Computed values

harmonic transition-state theory on rev-vdW-DF2 gives the step in which adsorbed CCH₂CHC and adsorbed O react to give adsorbed CCHCHC and adsorbed OH on Ir(211) (remark: this method missed its lab check on barriers) a log10 of the forward rate constant in s⁻¹ at 200 °C, per site at unit coverages of 1.0, a log10 of the forward rate constant in s⁻¹ at 300 °C, per site at unit coverages of 3.1, a log10 of the forward rate constant in s⁻¹ at 400 °C, per site at unit coverages of 4.6 and a common logarithm of the rate constant of the back reaction in s⁻¹ per site, at 300 °C and unit coverages of 3.0.

harmonic transition-state theory on optB88-vdW//rev-vdW-DF2 predicts that CH₃C(CH₂)CH₂(ads) → CH₃C(CH)CH₂(ads) + H(ads) on IrAl(110) with mixed Al/Ir termination (remark: the same calculation in rev-vdW-DF2 missed its lab check on barriers) has a log10 of the rate constant of the forward reaction in s⁻¹ at 200 °C of 6.6, a log10 of the rate constant of the forward reaction in s⁻¹ at 300 °C of 7.8, a log10 of the rate constant of the forward reaction in s⁻¹ at 400 °C of 8.6 and a common logarithm of the rate constant of the back reaction in s⁻¹ per site, at 300 °C and unit coverages of 6.9.

harmonic transition-state theory on optB88-vdW//rev-vdW-DF2 gives CH₄* dissociation to CH₃* + H* at the (10-11) surface of ruthenium (remark: the same calculation in rev-vdW-DF2 missed its lab check on barriers) a log10 of the rate constant of the forward reaction in s⁻¹ at 200 °C of 6.1, a log10 of the rate constant of the forward reaction in s⁻¹ at 300 °C of 7.1, a log10 of the rate constant of the forward reaction in s⁻¹ at 400 °C of 7.7, a common logarithm of the rate constant of the back reaction in s⁻¹ per site, at 300 °C and unit coverages of 4.0 and a log10 of the reactive sticking coefficient at 300 °C of -4.4.

harmonic transition-state theory on optB88-vdW//rev-vdW-DF2 predicts that the surface reaction SiHCl(a) → SiCl(a) + H(a) on the Si termination of hexagonal MoSi₂(10-11) (remark: the same calculation in rev-vdW-DF2 missed its lab check on barriers; an earlier saddle may be higher; no saddle was found on the path) has a log10 of the rate constant of the forward reaction in s⁻¹ at 200 °C of 11.5, a log10 of the rate constant of the forward reaction in s⁻¹ at 300 °C of 11.9, a log10 of the rate constant of the forward reaction in s⁻¹ at 400 °C of 12.2 and a common logarithm of the rate constant of the back reaction in s⁻¹ per site, at 300 °C and unit coverages of 8.5.